- monoclinic Ta6Mo (space group C2/m), +1% uniaxial strain parallel to [010]: SevenNet-0 (machine-learned potential) strain energy per atom 0.443 meV atom⁻¹, stress along the uniaxial loading direction (positive for tension) 0.779 GPa
- tetragonal Pb4SeSTe2 (space group P4/mmm), sheared by +3% between the [001] and [110] axes: GFN1-xTB (tight binding) strain energy per atom 1.168 meV atom⁻¹, shear component of the stress tensor 0.451 GPa
- trigonal Ge3Sn (space group P-3m1), +1.6% biaxial strain parallel to (0001), zero out-of-plane strain: GFN1-xTB (tight binding) strain energy per atom 5.477 meV atom⁻¹, direction-averaged in-plane stress σ_ip (positive for tension) 2.022 GPa
- InGaAl2N4 (space group Cm), +1.5% uniaxial strain along [001]: GGA-PBE strain energy per atom 2.064 meV atom⁻¹, stress along the uniaxial loading direction (positive for tension) 3.701 GPa
- TaVN2 (space group P-6m2), -2.4% biaxial strain in the (10-10) plane: PET-MAD-S 1.6 (machine-learned potential) strain energy per atom 26.40 meV atom⁻¹, direction-averaged in-plane stress σ_ip (positive for tension) -18.76 GPa
- orthorhombic sodium lanthanum titanate (space group Amm2), biaxial ε_∥ = +2.4%, (010) plane: GGA-PBEsol strain energy per atom 13.16 meV atom⁻¹, direction-averaged in-plane stress σ_ip (positive for tension) 7.324 GPa
- trigonal W4S3Se5 (space group P3m1), biaxial ε_∥ = -3%, (0001) plane: GFN1-xTB (tight binding) strain energy per atom 23.26 meV atom⁻¹, direction-averaged in-plane stress σ_ip (positive for tension) -7.298 GPa
- orthorhombic InSbPAs (space group Pmm2), biaxial ε_∥ = -1.5%, (010) plane: GGA-PBE strain energy per atom 1.835 meV atom⁻¹, direction-averaged in-plane stress σ_ip (positive for tension) -0.848 GPa
- rhombohedral Sc3BiO6 (space group R3), +1.5% uniaxial strain parallel to [0001]: MACE-MPA-0 (machine-learned potential) strain energy per atom 1.480 meV atom⁻¹, stress along the uniaxial loading direction (positive for tension) 2.381 GPa
- monoclinic Sn5O6 (space group P21/c), +2% [001] uniaxial strain, lateral dimensions fixed: MACE-MPA-0+D3(BJ) (machine-learned potential) strain energy per atom 2.014 meV atom⁻¹, stress along the uniaxial loading direction (positive for tension) 1.815 GPa
- Zr2InC MAX phase (space group P63/mmc), biaxial ε_∥ = +2%, (0001) plane: PET-MAD-S 1.6 (machine-learned potential) strain energy per atom 11.71 meV atom⁻¹, direction-averaged in-plane stress σ_ip (positive for tension) 4.954 GPa
- monoclinic CsLuC2O6 (space group C2/c), +2% uniaxial strain parallel to [100]: r2SCAN meta-GGA strain energy per atom 0.473 meV atom⁻¹, stress along the uniaxial loading direction (positive for tension) 0.659 GPa
- Sn2PbSi5 (space group Cmm2), -1% biaxial strain in the (001) plane: GFN1-xTB (tight binding) strain energy per atom 1.668 meV atom⁻¹, direction-averaged in-plane stress σ_ip (positive for tension) -0.987 GPa
- tetradymite-type Sb2SeTe2, +2% biaxial strain parallel to (0001), zero out-of-plane strain: PBE+D3(BJ) strain energy per atom 7.489 meV atom⁻¹, direction-averaged in-plane stress σ_ip (positive for tension) 1.965 GPa
- R8 germanium (space group R-3), +3% biaxial strain parallel to (0001), zero out-of-plane strain: PET-OMAD-S (machine-learned potential) strain energy per atom 15.63 meV atom⁻¹, direction-averaged in-plane stress σ_ip (positive for tension) 3.815 GPa
- trigonal Ru2PtNi (space group P3m1), -1.5% biaxial strain parallel to (0001), zero out-of-plane strain: PET-OMAD-S (machine-learned potential) strain energy per atom 13.06 meV atom⁻¹, direction-averaged in-plane stress σ_ip (positive for tension) -11.01 GPa